Calculations on a Si dangling bond (backed by three Si, a centre of the Pb family) near the interface of SiO2 on Si0.75Ge0.25(110) strained to Si (0.9 Å into the Si0.75Ge0.25 from interface 1, total charge 0, reaction: Si• + H2 → Si-H + H) with HSE06 (remark: one path at one site in one model; the released atom ends up bonded, not free; the reactants have a lower arrangement; the products have a lower arrangement; this method missed its lab check) yield a reaction energy ΔE_r (E_FS − E_IS) of 0.15 eV. Calculations on V_O near the orthorhombic HfO2(100)/amorphous SiO2 interface (0.7 Å into the orthorhombic HfO2 from interface 1, total charge 0, reaction: among the atoms of the O vacancy + H2, a step that breaks O-Si and forms Hf-O and Hf-H) with r2SCAN (remark: one path at one site in one model; the start was held apart, and is no minimum; not checked against measurements) yield a reaction energy ΔE_r (E_FS − E_IS) of -1.21 eV. With RPBE, we obtain for an O vacancy near the interface of Si4O5N2 on Si(001) (4.7 Å into the amorphous Si4O5N2 from interface 1, total charge 0, reaction: among the atoms of Si-Si + a free H atom, a step that forms Si-H) (remark: one path at one site in one model; the start was held apart, and is no minimum; not checked against measurements) a reaction energy ΔE_r (E_FS − E_IS) of -2.72 eV. With HISS, we obtain for a N3≡Ga• dangling bond near the Si3N4/Al0.25Ga0.75N polar-face interfaces (0.6 Å into the Al0.25Ga0.75N from interface 1, the metal face, (0001), of Al0.25Ga0.75N against Si3N4, total charge 0, reaction: Ga• + H2 → Ga-H + H) (remark: one path at one site in one model; the released atom ends up bonded, not free; an end point may not be fully relaxed; the path dips below its start; not checked against measurements) a reaction energy ΔE_r (E_FS − E_IS) of 0.27 eV. With r2SCAN+rVV10, we obtain for the •Si≡Si3 defect near the SiO2/Si(001) interface (0.7 Å into the Si from interface 2, total charge 0, reaction: Si• + H2 → Si-H + H) (remark: one path at one site in one model; the released atom ends up bonded, not free; an end point may not be fully relaxed; the same calculation in HSE06 missed its lab check) a reaction energy ΔE_r (E_FS − E_IS) of 0.11 eV. Calculations on regular Hf-O bond near the a-HfO2/a-InGa3Zn2O8 interface (3.0 Å into the amorphous HfO2 from interface 1, total charge 0, reaction: among the atoms of Hf-O + HF, a step that breaks O-Hf, O-H, O-Hf, O-Hf, Hf-O, Hf-O and Hf-F and forms Zn-O, O-Hf, O-Hf, O-Hf, O-Hf, O-Hf, O-H, Hf-F, Hf-O, Hf-F and Hf-O) with RPBE (remark: one path at one site in one model; may include a change elsewhere in the stack; not checked against measurements) yield a reaction energy ΔE_r (E_FS − E_IS) of 0.07 eV. Calculations on an N vacancy near the interface of Si3N4 on polar GaN surfaces (3.9 Å into the GaN from interface 1, the Ga face, (0001), of GaN against Si3N4, total charge +2, reaction: H in the N vacancy → the vacancy + H on a nearby anion) with HSE06 (remark: one path at one site in one model; the products have a lower arrangement; not checked against measurements) yield a reaction energy ΔE_r (E_FS − E_IS) of 1.16 eV. With RPBE, we obtain for regular Zn-O bond near the a-HfO2/a-InGaZn4O7 interface (0.2 Å into the amorphous HfO2 from interface 1, total charge 0, reaction: among the atoms of Zn-O + H2O, a step that breaks O-Hf and O-H and forms Ga-O, Zn-O, Zn-O, O-Hf and O-H) (remark: one path at one site in one model; the products have a lower arrangement; not checked against measurements) a reaction energy ΔE_r (E_FS − E_IS) of 0.49 eV. With HSE06, we obtain for regular Al-O bond near the a-HfO2/a-Al2O3 interface (0.3 Å into the amorphous Al2O3 from interface 2, total charge 0, reaction: among the atoms of Al-O + H2, a step that breaks H-H and forms Hf-H, Hf-H and O-H) (remark: one path at one site in one model; not checked against measurements) a reaction energy ΔE_r (E_FS − E_IS) of 0.84 eV. Calculations on a regular Ga-O bond near the interface of amorphous HfO2 on amorphous InGaZnO4 (1.4 Å into the amorphous InGaZnO4 from interface 1, total charge 0, reaction: among the atoms of Ga-O + H2, a step that breaks Ga-H, Ga-H and O-H and forms Ga-H, Ga-H and O-H) with HSE06 (remark: one path at one site in one model; not checked against measurements) yield a reaction energy ΔE_r (E_FS − E_IS) of -0.41 eV. With r2SCAN+rVV10, we obtain for a N3≡Ga• dangling bond near the SiO2/Al0.25Ga0.75N polar-face interfaces (0.6 Å into the Al0.25Ga0.75N from interface 1, the metal face, (0001), of Al0.25Ga0.75N against SiO2, total charge 0, reaction: Ga• + HCl → Ga-Cl + H) (remark: one path at one site in one model; the released atom ends up bonded, not free; an end point may not be fully relaxed; may include a change elsewhere in the stack; the path dips below its start; not checked against measurements) a reaction energy ΔE_r (E_FS − E_IS) of -0.51 eV. Calculations on a Ga dangling bond (backed by two As and one O) near the interface of Al2O3 on cation-terminated In0.5Ga0.5As(001) (0.5 Å into the In0.5Ga0.5As from interface 2, the lower cation-terminated (001) face of In0.5Ga0.5As against Al2O3, total charge 0, reaction: Ga-H + H2O → Ga-OH + H2) with HISS (remark: one path at one site in one model; an end point may not be fully relaxed; the path dips below its end; the products have a lower arrangement; not checked against measurements) yield a reaction energy ΔE_r (E_FS − E_IS) of 0.44 eV. Calculations on the •Ge≡Ge3 defect near the GeO2/Ge(001) interface (1.5 Å into the Ge from interface 2, total charge 0, reaction: Ge• + H2O → Ge-OH + H) with r2SCAN+rVV10 (remark: one path at one site in one model; the released atom ends up bonded, not free; an end point may not be fully relaxed; the path dips below its end; not checked against measurements) yield a reaction energy ΔE_r (E_FS − E_IS) of 1.02 eV. With RPBE, we obtain for an unsaturated bond on a Si atom bonded to three C atoms, close to the interface of SiO2 on 4H-SiC(1-100) (0.2 Å into the 4H-SiC from interface 1, total charge 0, reaction: Si• + H2 → Si-H + H) (remark: one path at one site in one model; the end was held apart, and is no minimum; the same calculation in HSE06 missed its lab check) a reaction energy ΔE_r (E_FS − E_IS) of 1.17 eV. Calculations on near-interface oxygen vacancy in a-SiO2/a-InGaZnO4 (6.3 Å into the amorphous InGaZnO4 from interface 2, total charge +2, reaction: H in the O vacancy + H on a nearby anion → the vacancy + H2) with HISS (remark: one path at one site in one model; the end is hardly a minimum; the reactants have a lower arrangement; not checked against measurements) yield a reaction energy ΔE_r (E_FS − E_IS) of 0.67 eV. With HISS, we obtain for an In dangling-bond defect (two In–P back bonds, one In–O) in the interfacial region of HfO2 on In-terminated InP(001) (0.9 Å into the InP from interface 2, the lower cation-terminated (001) face of InP against HfO2, total charge +1, reaction: In-H + H in a bond of the channel → bare In + H2) (remark: one path at one site in one model; the bonds that change differ from those named; the reactants have a lower arrangement; the products have a lower arrangement; not checked against measurements) a reaction energy ΔE_r (E_FS − E_IS) of -0.79 eV.